Task: estimate the PBEsol ΔSCF on r2SCAN+rVV10 geometries result for a surface Zn atom (bonded to 3 O, and to P of the adsorbate; 1.4 Å below the adsorbate-free surface's top heavy atom) beside intact adsorbed PH3 on hydroxylated wurtzite ZnO(0001) (5.6 bridging OH/nm²) (surface concentration Γ = 0.92 nm⁻²) (remark: its lab check passed, but had no case like this; the slab has an unscreened polarization field; the slab's own field lowers the top's lines by roughly 0.2 eV against the substrate's; its calibration, in a metal, may not carry over; a bond of the surface opens).
Answer: Zn 2p3/2 binding energy (referenced to the vacuum level of the adsorbate-free surface, calibrated to one measured line) 1024.51 eV